| Formula | Space group | Case | Theory | Remark | Result |
|---|---|---|---|---|---|
| cubic ordered Mg0.75Cd0.25Te | No. 215 | point defect Ag_{i}, atomically ordered alloy | HSE06 | a lower state may be missing; the guest may have taken a host atom's site; spin-orbit coupling matters here, and is left out; less sure for a partly filled d or f shell; the host's gap may be too narrow; this method missed its lab check | (+/-) transition level above the valence band 2.49 eV; (+/-) transition level below the conduction band 0.26 eV |
| F on As's site in free-standing monolayer arsenene (buckled honeycomb) | - | - | dielectric-dependent range-separated hybrid r2SCAN | depends on the cell's size; the same atoms are lower as another defect; such values missed their lab check | (+/0) donor level above the valence band 0.21 eV; (+/0) donor level below the conduction band 2.88 eV; charge-state transition energy E(+1/0) on the absolute vacuum scale -6.09 eV |
| zinc-blende CdTe | F-43m | Os on Cd's site, net spin 1 μB at charge +1 and 2 μB at charge 0 | r²SCAN | the spin is unsure; this method missed its lab check | (+/0) donor level above the valence band 0.75 eV; (+/0) donor level below the conduction band 0.42 eV |
| low-density amorphous InGaZnO4 (mass density 5.53 g/cm³) containing an O_i defect | - | where, in charge state 0, a peroxide bond joins an O lying 1.96 Å from Zn and 2.13 Å from In to an O lying 2.18, 2.24 and 2.33 Å from three In atoms | HSE06 | a learned potential made the glass; not checked against measurements, and a related check on crystals missed; one site in one model; includes a lasting rearrangement of the glass | (0/2-) transition level above the valence band 1.66 eV |